DFT results

crystal, symmetry, system, functional, result
CaCoGe2Mn, I-4m2, "Si on the Ge site, 1 of 10 replaced", GGA-PBEsol, DOS near EF (about ±0.4 eV) 0.611 states/eV per atom; spin polarization around the Fermi energy -24.41 %; net spin magnetisation per cell 11.83 μ_B; highest spin moment of any atom 2.415 μ_B
AlCoGe, P4/nmm, "Sn on the Ge site, 1 of 8 replaced", LDA, DOS near EF (about ±0.4 eV) 0.545 states/eV per atom; spin polarization around the Fermi energy 3.24 %; net spin magnetisation per cell 2.831 μ_B; highest spin moment of any atom 0.374 μ_B
CoSiTi, P-62m, "Mg on the Ti site, Mg doping level: 16.7%", r²SCAN, DOS near EF (about ±0.4 eV) 0.603 states/eV per atom
Hf3N8TiZr3, R-3m, -, r²SCAN+SOC, DOS near EF (about ±0.4 eV) 0.234 states/eV per atom
Ba3In4Ir4, I-42m, "neutral Ba-site vacancy, calculated in a cell of 33 atoms", HSE06, DOS near EF (about ±0.4 eV) 0.569 states/eV per atom
Au6CuPd, P4/mmm, "neutral Au-site vacancy (next to 8 Au and 4 Pd), calculated in a cell of 32 atoms", r²SCAN, DOS near EF (about ±0.4 eV) 0.306 states/eV per atom
Al2CuMo5, P-4m2, "neutral Cu-site vacancy, calculated in a cell of 32 atoms", r²SCAN, DOS near EF (about ±0.4 eV) 0.582 states/eV per atom
In13Bi3, Amm2, "neutral H interstitial, 32-atom cell", HSE06, DOS near EF (about ±0.4 eV) 0.408 states/eV per atom